First-principles data

Within HSE06@PBE, ZnCd$_{3}$Mg$_{2}$Te$_{6}$ (space group C222) (-0.5% uniaxial strain along [100]) is found to have a theoretical band gap of 1.99 eV.
Within PBE+U, FeMn$_{2}$K$_{3}$O$_{6}$ (space group P$\bar{1}$) is found to have a largest spin moment on one atom of 4.210 μB.